Computed values

amorphous InGaZnO4, O atom (bonded to 2 In and 1 Zn; 3.64 Å from the defect) at an O vacancy holding one H (charge +1; as H on metal; the missing O was bonded to 3 In and 1 Zn; nearest metals In at 2.1 Å, In at 2.3 Å, In at 2.4 Å, Zn at 2.4 Å and Zn at 3.0 Å)
functional: r²SCAN
remark: such values missed their lab check; a learned potential made the glass
NQCC C_Q for ¹⁷O: 4.85 MHz
quadrupole asymmetry parameter η: 0.63

monoclinic HfO2 (space group P21/c), interstitial Rh, net spin 1 μB at charge +2 and 0 μB at charge +1
functional: HISS
remark: the host also self-traps holes; from an extrapolated curve; such barriers missed their lab check, and real ones can be far lower
classical hole trapping barrier from configuration-coordinate potential energy curves, defect charge +1 before capture: 1.08 eV

Rb–I pair (neutral atoms, isolated), zero of energy at infinitely separated atoms, lowest electronic state obtained
functional: scalar-relativistic MP2
remark: not checked against measurements
pair potential V(r) at r = 2.6 Å: -2.390 eV

reaction 2 Co(EtCp)2(g) + 9/2 [Al(N(CH3)2)3]2(g) + 49/2 H2(g) → Co2Al9(s) + 27 CH3NCH2(g) + 28 CH4(g)
functional: r2SCAN+rVV10//rev-vdW-DF2
remark: this method missed its lab check, putting depositions too far uphill
ZPE-uncorrected reaction energy (electronic energies only): 16.52 eV
reaction free energy ΔG(T = 200 °C, pi = 1 bar for each gas): -4.54 eV
reaction free energy ΔG(T = 300 °C, pi = 1 bar for each gas): -9.02 eV
reaction free energy ΔG(T = 400 °C, pi = 1 bar for each gas): -13.39 eV

silicon–carbon bond scission by the OH⁻ ion in water for SiC or SiCO modeled as the cluster Si(OH)3-CH2SiH3, extra explicit waters: 3, etchant: 1 M, mechanism: associative
functional: LC-ωPBE-D3(BJ)/SMD//B3LYP-D4
remark: this method missed its lab check
free energy of the pre-reaction complex with respect to the isolated reactants at 25 °C: -1.8 kJ/mol
ΔG_TS1 relative to the sum of the isolated reactants (Si–O bond making, T = 25 °C): 54.0 kJ/mol
ΔGIM relative to the sum of the isolated reactants (adduct intermediate, T = 25 °C): 37.5 kJ/mol
ΔG‡(TS2) with respect to the separated reactants for Si–C scission with H transfer at 25 °C: 108.9 kJ/mol
Gibbs free energy of the product complex relative to the separated reactants at 25 °C: -84.5 kJ/mol

fcc Cu(111)/C (3 atoms/nm²)/fcc Cu(111) interface, stack given from the bottom upwards, close-packed rows parallel, two leads in alignment
functional: LAK + Landauer transport
remark: the same calculation in r2SCAN missed its lab check on sharp joins of pure metals; an idealized interface
resistance–area product (RA): 0.311 fΩ m²
average electron reflection coefficient: 25.8 %
Landauer G/A: 0.8291 ×10¹⁵ S/m²

the aqueous cleavage of the Si-N bond of Si(NHSiH3)F2-NHSiH3 (a cluster model of silicon nitride) by F⁻, 3 further explicit waters, etchant at 1 mol/L, associative path
functional: r2SCAN-D4/SMD//B3LYP-D4
remark: this method missed its lab check; ωB97M-V's Si-N barriers are far below those from measured etch rates
largest free energy barrier at 25 °C measured from the reactants or any preceding on- or off-pathway minimum: 60.4 kJ/mol
common logarithm of the transition-state theory (TST) rate per bond per second in 1 molar etchant at 25 °C: 2.2

AlH(CH3)2Br* → AlH(CH3)2* + Br* on Al/Sc-terminated Al3Sc(111)
functional: optB88-vdW//rev-vdW-DF2
remark: the same calculation in rev-vdW-DF2 missed its lab check; no saddle, as the path falls straight to the products
ΔE_max of the proposed path vs. adsorbed reactant: 0.05 eV

Rb atom inserted into amorphous Al2O3, net charge +1, mean of the cells
functional: DD-PBE0 on r2SCAN geometries
remark: not checked against measurements; a learned potential made the glass; a lower path may be missing
effective migration barrier over 10 Å, measured from the lowest site: 4.79 eV

V_O containing one H in amorphous In_3Ga_1Zn_1O_x
functional: HISS
remark: a learned potential made the glass; not checked against measurements; leaves out sites that trap nothing; some of its traps are shallow in r2SCAN, and may ionise in a larger cell
σ of ε(+1/-1) over sites: 0.38 eV
SD of the (+1/-1) CTL over sites, with any downhill hop taken in both charge states: 0.34 eV

3C-SiC crystal (F-43m) with 1.8×10²¹ nitrogen atoms per cubic centimeter incorporated on 3.7% of its silicon sites, periodic doping, neutral charge state, lattice vectors held at pristine r2SCAN values, 3m symmetry at the dopant, SOC off
functional: r²SCAN
remark: not checked against measurements
shift ΔE of the lowest CBM-derived majority-spin level upon doping: -0.619 eV
spectral weight of the lowest sublevel of the split conduction band edge (majority spin): 14 %
ΔE on doping (2nd-lowest sublevel of the split CB edge, majority spin): 0.205 eV
spectral weight of the second-lowest level into which the conduction band edge splits (majority spin): 81 %

nitrogen-on-oxygen substitutional defect in amorphous indium-gallium-zinc oxide (In:Ga:Zn molar ratio of 4:2:3), O site, originally CN = 3 with r(O–In) = 2.05, 2.10, 2.11 Å
functional: DD-PBE0
remark: a learned potential made the glass; not checked against measurements, and a related check on crystals missed; one site in one model
ΔE_rxn of O vacancy filling (½N2 reference, charge 0 → -1, EF = EC, negative when favored): 0.88 eV
ΔE_rxn of O vacancy filling (½N2 reference, charge +2 → -1, EF = EC, negative when favored): -0.30 eV

ZnO (wurtzite, P6_3mc), film orientation (0001), biaxial strain +3%, domain state: single
functional: GGA-PBEsol
remark: not checked against measurements
e33: 1.71 C/m²
e31: -0.37 C/m²
e15: -0.39 C/m²
effective thin-film piezoelectric coefficient e31,f: -1.42 C/m²

α-cristobalite SiO2(101) surface with 2.4 OSi(CH3)3 and 2.4 OH groups per nm², C atom (in C6H10; bonded to 2 C, and to C of the surface) of reacted 3-hexyne (turned into C7H13 (with CH3 from the slab, on Si)), θ = 0.61 nm⁻²
functional: r2SCAN ΔSCF on r2SCAN+rVV10 geometries
remark: its lab check passed, but had no case like this; one of several forms of this termination; other products may be lower
BE(C 1s) relative to E_vac of the surface prior to adsorption (single-line experimental calibration): 289.07 eV

gaseous n-C6H14, name: hexane
functional: binary-encounter-Bethe (BEB) theory on Hartree-Fock orbitals with an ωB97M-V threshold
remark: not checked against measurements
σ_ion (total, electron impact, 12 eV): 0.110 Å²
σ_ion (total, electron impact, 15 eV): 1.34 Å²
σ_ion (total, electron impact, 20 eV): 4.92 Å²
σ_ion (total, electron impact, 30 eV): 10.4 Å²
σ_ion (total, electron impact, 50 eV): 15.1 Å²
σ_ion (total, electron impact, 70 eV): 16.2 Å²

the reaction Al(N(CH3)3)* → Al* + N(CH3)3* on Co(0001)
functional: rev-vdW-DF2
dTS(Al-N), breaking bond: 3.48 angstrom
magnitude of the TS imaginary frequency with the slab atoms held fixed: 48 cm⁻¹
net Bader charge of the adsorbate at the transition state: 0.88 e
ZPE difference between transition state and initial state: -0.08 eV